Computed values

- hexagonal MoTi₂C₂Si in No. 187: PET-MAD-S 1.6 (machine-learned potential) lowest optical-branch frequency at the BZ center (negative for an imaginary mode) 79.58 cm⁻¹
- Al2In2PAsSb2 in Cm, -1.5% uniaxial strain along [100]: MACE-MPA-0 (machine-learned potential) lowest optical-branch frequency at the BZ center (negative for an imaginary mode) 40.58 cm⁻¹
- CaY2Ru in P4/mmm: DFT-PBEsol lowest optical-branch frequency at the BZ center (negative for an imaginary mode) 71.17 cm⁻¹, ρ_ab (phonon-limited, 300 K) 19.38 μΩ·cm, phonon-limited electrical resistivity ρ_c at 300 K 13.86 μΩ·cm, electron-phonon coupling strength λ 0.128, average distance an electron travels between collisions at 300 K 14.10 nm
- kesterite ZnAg₂GeS₄: DFT (r2SCAN) lowest optical-branch frequency at the BZ center (negative for an imaginary mode) 30.74 cm⁻¹, direction-averaged optical dielectric constant 6.480, isotropically averaged refractive index n(λ → ∞) 2.546
- monoclinic Ga₂S₃, under biaxial strain of +2.4% in the (001) plane, other dimensions fixed: DFT-PBEsol lowest optical-branch frequency at the BZ center (negative for an imaginary mode) 68.75 cm⁻¹, direction-averaged optical dielectric constant 6.057, isotropically averaged refractive index n(λ → ∞) 2.461; vs lab value: unstrained Ga2S3 (γ, F-43m): electronic permittivity 5.8 (298 K, infrared reflectivity)
- wurtzite BeS: SevenNet-l3i5+D3(BJ) (machine-learned potential) lowest optical-branch frequency at the BZ center (negative for an imaginary mode) 148.3 cm⁻¹
- tetragonal Rh₂Pt in No. 139: DFT-PBEsol lowest optical-branch frequency at the BZ center (negative for an imaginary mode) 125.7 cm⁻¹, ρ_ab (phonon-limited, 300 K) 6.048 μΩ·cm, phonon-limited electrical resistivity ρ_c at 300 K 6.942 μΩ·cm, electron-phonon coupling strength λ 0.401, average distance an electron travels between collisions at 300 K 6.283 nm
- tetragonal CdSb₂ in No. 98: PET-OMat-S (machine-learned potential) lowest optical-branch frequency at the BZ center (negative for an imaginary mode) 26.52 cm⁻¹
- Ti4Fe in I4/m: DFT (r2SCAN) lowest optical-branch frequency at the BZ center (negative for an imaginary mode) 81.71 cm⁻¹
- orthorhombic GaZnTiLi in No. 47: HSEsol lowest optical-branch frequency at the BZ center (negative for an imaginary mode) 79.31 cm⁻¹
- tetragonal GaNi₂Co in No. 123: MACE-MPA-0 (machine-learned potential) lowest optical-branch frequency at the BZ center (negative for an imaginary mode) 147.7 cm⁻¹
- rhombohedral ordered In₀.₇₅Ga₀.₂₅Se₀.₅S₀.₅ in No. 160, (0001) biaxial strain, ε = -1%: PET-OMat-S+D3(BJ) (machine-learned potential) lowest optical-branch frequency at the BZ center (negative for an imaginary mode) 20.37 cm⁻¹
- tetragonal NiCrBaAs₂ in No. 119, at 12 GPa: SevenNet-l3i5 (machine-learned potential) (remark: doubtful: it relaxed to a cell whose proportions differ from the given one's by over 8%) lowest optical-branch frequency at the BZ center (negative for an imaginary mode) 99.55 cm⁻¹
- rhombohedral HgPb₃S₂Se₂ in No. 160: DFT (LDA) lowest optical-branch frequency at the BZ center (negative for an imaginary mode) 42.72 cm⁻¹
- rhombohedral ordered Mg₀.₈Zn₀.₂O in No. 166, (0001) biaxial strain, ε = +0.8%: DFT-PBEsol lowest optical-branch frequency at the BZ center (negative for an imaginary mode) 111.0 cm⁻¹, average lattice thermal conductivity at 300 K 11.82 W/(m K), lattice thermal conductivity perpendicular to the c axis at 300 K 14.30 W/(m K), lattice thermal conductivity κ_L along c at 300 K 6.843 W/(m K), average lattice thermal conductivity of the isotopically pure crystal at 300 K 12.32 W/(m K)
- TlAuI2 in C2/m, +1% uniaxial strain along [001], other dimensions held: DFT (r2SCAN) lowest optical-branch frequency at the BZ center (negative for an imaginary mode) 26.51 cm⁻¹, direction-averaged optical dielectric constant 5.002, isotropically averaged refractive index n(λ → ∞) 2.237